We ran PET-MAD-S 1.6 (machine-learned potential) on AgS3W3 (space group P6_3/m) and found that its elastic constant C11 is 75.91 GPa, its elastic constant C12 is 36.76 GPa, its elastic constant C13 is 30.73 GPa, its elastic constant C33 is 298.3 GPa and its elastic constant C44 is -13.25 GPa.